Compound & Symmetry & System & Theory & Result \\
\hline
tetragonal Y₃AgZn₂(101) & P4/mmm & film 10.1 angstroms in thickness & LDA & work function 2.85 eV \\
tetragonal MgAl₂O₄ & I4₁/amd & Pt_{Al} center, 1/8 substitution & r²SCAN & net μ_spin per cell 0.999 Bohr magnetons; maximum local spin moment 0.600 Bohr magnetons \\
U2SiGeO8 & C2 & - & GGA-PBEsol & net μ_spin per cell 8 Bohr magnetons; maximum local spin moment 1.659 Bohr magnetons \\
Cu2Ag2Al3 & P1 & - & GGA-PBEsol & calculated bandgap 0.00 eV \\